CaAlIrO6 (space group P-31c) by r2SCAN → density of states at the Fermi level with spin-orbit coupling 0.30 per eV per atom, cohesive energy with SOC 5.20 eV/atom
KNp2Se6 (space group Immm) by r2SCAN+rVV10 → density of states at the Fermi level with spin-orbit coupling 0.47 per eV per atom